First-principles data

Al-doped, O-deficient anatase TiO2 (4 Al_Ti + 2 V_O in 12 f.u.), lowest arrangement found, stress-free
functional: r2SCAN+rVV10
remark: this method missed its lab check; these methods wrongly put other TiO2 phases below rutile
total energy with respect to the rutile phase: -91.3 meV per formula unit